Formula; Case; Functional; Remark; Average binding energy per adsorbate at 0.9 per nm², with negative meaning bound [eV]; Average binding energy per adsorbate at 1.8 per nm², with negative meaning bound [eV]; Average binding energy per adsorbate at 2.6 per nm², with negative meaning bound [eV]; Average binding energy per adsorbate at 3.5 per nm², with negative meaning bound [eV]
adsorbed C₆H₆ on the (110) surface of tungsten; 1.14 nm² cell; rev-vdW-DF2; not checked against measurements; -2.53; -2.50; -2.08; -1.60